{"formula": "Zr8Cu2FeNi", "sg": "P422", "case": "+5.4% shear strain between [001] and [110]", "xc": "DFT (r2SCAN)", "average DOS within approximately ±0.4 eV of the Fermi level [states/eV per atom]": 1.156, "elastic strain energy [meV atom⁻¹]": 4.067, "shear stress τ [GPa]": 1.329}
{"formula": "SO3 (sulfur trioxide)", "sg": "P21/c", "xc": "HSE06+D3(BJ)", "theoretical direct band gap [eV]": 7.598, "50th-percentile optical transition energy [eV]": 13.17}
{"formula": "Cd2SnPbPAs3", "sg": "P1", "xc": "DFT-PBEsol", "lattice constant a [Å]": 6.068, "b lattice parameter [Å]": 6.109, "lattice parameter c [Å]": 7.400, "density [g/cm³]": 5.981, "avg. NN distance rNN [Å]": 2.583, "distance from tin to the closest atom in its first coordination shell [Å]": 2.536}
{"formula": "tin carbide Sn9C7", "sg": "P3m1", "xc": "rev-vdW-DF2", "average DOS within approximately ±0.4 eV of the Fermi level [states/eV per atom]": 0.288}